## lanthanum gallium oxide (La₃GaO) (P4/mmm), (110) surface, 5.3 Å slab
DFT (r2SCAN) results
surface energy: 0.69 J/m2

## La₃NTeSe(010) slab (P2₁/m), 6.3 Å slab
hybrid DFT (HSE06) results
remark: doubtful: it includes the strain energy of another functional's geometry
surface energy: 0.82 J/m2